{"compound": "gas-phase dissociative ionization e⁻ + BMe(OiPr) → B(OiPr) + CH3⁺ + 2 e⁻", "method": "r2SCAN-D4//ωB97X-D3(BJ)", "remark": "not checked against measurements", "Eth (thermochemical, 0 K) [eV]": 12.70}